DFT results

compound & symmetry & system & method & remark & result \\
\hline
a-CaMgSi$_2$O$_6$ & - & reaction Mg-O + H2O → Mg-OH + H-O of one molecule with one Mg-O bond, at one 1.91 Å bond picked as typical, with the attacked Mg bonded to 4 O, and the leaving O to 1 Si, 1 Mg and 1 Ca at angles of 98° and 142° to the bond, at the transition state & r2SCAN+rVV10 & a learned potential made the glass; other bonds change too; the attacked bond doesn't fully break & Bader charge of the attacked Mg 1.68 e; Bader charge of the leaving O -1.51 e; Bader charge of the molecule's O -1.38 e; Bader charge of the transferred H 0.64 e \\
second transition state in the aqueous cleavage of the Si-H bond of SiH(SiH3)2-H (a cluster model of silicon) by HF2⁻ & - & 2 further explicit waters, etchant at 1 mol/L, associative path; at this point: Si-H breaks and H transfer & ωB97M-V/SMD//B3LYP-D4 & - & Si-H Wiberg bond order (bond to the leaving group) 0.33; intrinsic atomic orbital charge on the central Si 0.58 e; intrinsic atomic orbital charge on the leaving H -0.28 e \\
carbon dangling bond with three silicon back bonds near the interface between SiO$_2$ and the polar surfaces of 4H-SiC & - & 0.8 Å into the 4H-SiC from interface 2, the C face, (000-1), of 4H-SiC against SiO2, total charge 0, reaction: C• + NH3 → C-NH2 + H & RPBE & one path at one site in one model; not checked against measurements & energy of the initial state relative to the neutral dangling bond alone and NH3 in the gas 0.06 eV; energy of the transition state relative to the neutral dangling bond alone and NH3 in the gas 3.36 eV; energy of the final state relative to the neutral dangling bond alone and NH3 in the gas 2.46 eV \\
low-density amorphous InGaZnO$_4$ (5.53 g/cm³) & - & Zn atom (neighbours O at 1.87, 1.94, 1.95 and 2.06 Å; nearest metal Ga at 2.87 Å; 3.35 Å from the defect) at interstitial H (charge 0; as H on metal; nearest metals Zn at 1.8 Å, Zn at 1.8 Å, Zn at 2.5 Å, Zn at 2.6 Å and Ga at 2.8 Å) & LAK on r2SCAN geometries & a learned potential made the glass; the structure isn't a minimum in HSE06; the isotropic part lacks core polarization; this form is never the stable one in HSE06 & isotropic ⁶⁷Zn hyperfine coupling -6.7 MHz; principal ⁶⁷Zn hyperfine value (smallest in size) -4.1 MHz; principal ⁶⁷Zn hyperfine value (middle in size) -7.5 MHz; principal ⁶⁷Zn hyperfine value (largest in size) -8.6 MHz \\
gaseous IrOF3 & - & name: trifluorooxoiridium & binary-encounter-Bethe (BEB) theory on Hartree-Fock orbitals with an ωB97M-V threshold & not checked against measurements; Hartree-Fock's electronic state may differ from DFT's & total electron-impact ionization cross section at 12 eV 0.00380 Å²; total electron-impact ionization cross section at 15 eV 0.182 Å²; total electron-impact ionization cross section at 20 eV 0.902 Å²; total electron-impact ionization cross section at 30 eV 3.36 Å²; total electron-impact ionization cross section at 50 eV 6.11 Å²; total electron-impact ionization cross section at 70 eV 7.31 Å² \\
antiphase boundary on (0 0 1) with displacement vector 1/2[1 0 0] in fluorite PtAl2 & - & - & r2SCAN meta-GGA & - & excess volume per area 0.04 Å; shortest Al-Al distance 2.95 Å; shortest Al-Pt distance 2.55 Å; shortest Pt-Pt distance 2.96 Å \\
rutile modification of TiO$_2$ & - & (110) epilayer with 0% biaxial strain, sp. gr. P42/mnm & HSE06 on r2SCAN+rVV10 geometries & not checked against measurements & theoretical band gap 3.40 eV \\
MnP-type nickel monosilicide & - & substitutional Ti on the Ni site (Ti$_\text{Ni}$) & DFT (PBEsol) & not checked against measurements & change in formation energy at a hydrostatic volume change of -1.5% 147 meV; change in formation energy at a hydrostatic volume change of +1.5% -144 meV; change in formation energy at -2% biaxial strain in the (001) plane 98 meV; change in formation energy at +2% biaxial strain in the (001) plane -158 meV; change in formation energy at -1% strain under uniaxial stress along [100] 34 meV; change in formation energy at +1% strain under uniaxial stress along [100] -35 meV \\
the reaction Ti(C6H6)2* → Ti(C6H6)* + C6H6* on Si-terminated C54-TiSi2(111) precovered with 17.6 Si per nm² & - & 1.82 nm² cell & r2SCAN+rVV10//rev-vdW-DF2 & this method puts whole depositions too far uphill; the surface itself rearranges; the layer rearranges into a lower form than its reference; an adsorbed state may be short-lived; the layer is metastable & reaction energy (each species adsorbed separately) -1.16 eV \\
cubic Pt (platinum) & Fm-3m & - & RPBE on rescaled PBEsol geometries & not checked against measurements & bulk ballistic conductance per area at 300 K (along [111]) 1.99 ×10¹⁵ S/m² \\
free-standing HfO$_2$ slab (parent phase: polar orthorhombic Pca21, orientation: (010), cation layers: 6) & - & polar c direction, relaxed lateral lattice parameters, as-cut area basis, both faces bare & one-shot HSE06 on r2SCAN+rVV10 orbitals and geometries & not checked against measurements; the k-mesh can miss a band edge & electron affinity (from the bulk band edge, mean of both faces) 2.42 eV \\
bare Mo(110) & - & one impact of a neutral 5 eV H atom, incident along the normal, on a line that passes 0.87 Å from Mo at the top and 0.84 Å from Mo 2.1 Å below the top, slab at 0 K, depths below the host's highest atom, negative above it & r2SCAN molecular dynamics & the total energy wasn't well conserved; one trajectory, not a mean; leaves out the loss to the electrons, which may be larger & gain in potential energy (at 75.2 fs) 0.25 eV \\
alpha-aluminum(III) oxide & - & substitutional Sb on the Al site (Sb$_\text{Al}$), charge -3, spin 1/2, about C1 symmetry, nucleus: O with 4 Al at 1.82 to 2.00 Å, 3.0 Å from the atom with the most spin & r2SCAN on HSE06 geometries & this charge is never the stable one; in a test radical the isotropic part was over 25% off the all-electron value & isotropic ¹⁷O hyperfine coupling a -104 MHz; axial ¹⁷O hyperfine coupling b (A∥ = a + 2b) -7.63 MHz \\
cubic Ta (elemental tantalum) & Im-3m & under (110)[1-10] shear, all other stress components relaxed & r2SCAN meta-GGA & - & strain normal to the plane (at 11.2% shear strain) -0.1 %; strain normal to the plane (at 11.8% shear strain) -0.4 %; strain normal to the plane (at 14% shear strain) -0.7 % \\
Hf$_{0.5}$Zr$_{0.5}$O$_2$ in the polar orthorhombic Pca2_1 structure with La replacing 6.25% and Ge replacing 3.12% of the cations, charge-balanced by vacancies on 1.56% of the O sites & - & cell and ions relaxed to zero stress, single Zr$_{15}$Hf$_{14}$La$_2$GeO$_{63}$ SQS cell & r2SCAN meta-GGA & not checked against measurements & Hill bulk modulus 193 GPa; Hill shear modulus 92 GPa \\
N/Ti-terminated TiN(100) with adsorbed Ti(HBr)(NH)Br & - & - & RPBE//rev-vdW-DF2 & the same calculation in rev-vdW-DF2 missed its lab check & formation energy (against Ti(s), HBr(g), NH3(g) and H2(g)) -1.67 eV \\
fcc iridium & - & Al at a substitutional site (Al$_\text{Ir}$) & RPBE & the same calculation in PBEsol missed its lab check & isotropic principal value of the elastic dipole (positive if it expands the crystal) -1.2 eV \\
uncovered, distorted (100) face of TaN in its cubic phase & - & Cl atom (bonded to Ta of the surface) of reacted ClF3 (split into Cl (on Ta) and 3 × F (on Ta)), adsorbed at an areal density of 0.65/nm² & r2SCAN ΔSCF on r2SCAN+rVV10 geometries & not checked against measurements; the thin slab distorts; the surface is metastable, as it has a lower form; the slab is probably too thin, so it may be 0.4 eV off; other products may be lower & core-level Cl 2p3/2 binding-energy shift (relative to Cl bonded to 3 F in gaseous ClF3, after adding the adsorbate-free surface's work function) -11.21 eV; initial-state part of the Cl 2p3/2 shift (relative to Cl bonded to 3 F in gaseous ClF3, after adding the adsorbate-free surface's work function) -7.99 eV; final-state (screening) part of the Cl 2p3/2 shift (relative to Cl bonded to 3 F in gaseous ClF3, after adding the adsorbate-free surface's work function) -3.22 eV \\
amorphous In-Ga-Zn oxide (In:Ga:Zn = 5:1:6) & - & Zn atom (neighbours O at 1.92, 1.97, 2.10 and 2.35 Å; H at 1.64 Å; nearest metal Zn at 2.78 Å; 1.64 Å from the defect) at an O vacancy holding two H (charge 0; as two H on metals; the missing O was bonded to 1 In and 3 Zn; nearest metals Zn at 1.9 Å, Zn at 1.9 Å, In at 2.1 Å, Zn at 2.2 Å and In at 3.6 Å) & HSE06 on r2SCAN geometries & such values missed their lab check; a learned potential made the glass & quadrupole coupling C_Q of ⁶⁷Zn -19.5 MHz; field-gradient asymmetry η 0.62 \\
mono-H-terminated Si(111), one H per top-layer Si & - & etch step (*Si)Ge(OH)3 + HF(g) + H2O(g) → *SiH + GeF(OH)3(g) + H2O(g) (HF breaking the last Ge-Si back bond, with H2O as the proton's relay), surface unit cell of 1.15 nm² & ωB97M-V//r2SCAN+rVV10 & not checked against measurements & co-adsorption energy of both molecules before reaction (negative if bound) -1.06 eV; reaction energy (from the separated reactants to the separated products) -0.03 eV; reaction energy (from the separated reactants to the adsorbed products, before desorption) -0.77 eV; desorption energy of both gaseous products 0.74 eV \\
the gas-phase dissociative ionization e⁻ + Mo(NtBu)Cl → Mo(NtBu)⁺ + Cl + 2 e⁻ & - & - & r2SCAN-D4//ωB97X-D3(BJ) & not checked against measurements & thermochemical threshold energy at 0 K 10.98 eV \\
TiO$_2$ in the rutile structure with Zr occupying 1 of the Ti sites in 8 formula units & - & (110) epilayer with 0% biaxial strain, sp. gr. C2/m & DFT (PBEsol) & not checked against measurements; for one orientation of the dopants & strain energy relative to the stress-free cell 0.0 meV per formula unit; mean in-plane stress (positive if tensile) 0.0 GPa \\
amorphous InGaZnO_x (In/Ga/Zn molar ratio 1/3/6) & - & O atom (bonded to 2 In, 1 Ga and 1 Zn; 3.32 Å from the defect) at an O vacancy holding one H (charge +1; as H on metal; the missing O was bonded to 1 In, 1 Ga and 1 Zn; nearest metals Ga at 2.0 Å, Zn at 2.3 Å, In at 2.7 Å, Zn at 3.3 Å and Zn at 3.5 Å) & r2SCAN meta-GGA & not checked against measurements; a learned potential made the glass; includes a lasting rearrangement of the glass; without the cell's charged background, about 0.2 eV higher per unit of positive charge; with the core hole its sign may differ & initial-state O 1s binding-energy shift (relative to its element's mean in the defect-free film) 0.27 eV; initial-state O 1s binding-energy shift (relative to the same atom without the defect) 0.22 eV \\
reaction Ti(CH3)2Cp2* → Ti(CH3)Cp2* + CH3* on Al-terminated Al3Ti(110) & - & - & r2SCAN+rVV10//rev-vdW-DF2 & this method puts whole depositions too far uphill & reaction energy (each species adsorbed separately) -0.26 eV \\